an O vacancy near the interface of nitrided SiO2 on 4H-SiC(11-20), 2.0 Å into the amorphous SiO2 from interface 1, at a site bonded to 2 Si
functional: HISS
remark: one site in one model; one charge is only metastable; the same calculation in HSE06 missed its lab check
defect level (+1/0) above E_V of 4H-SiC: -0.54 eV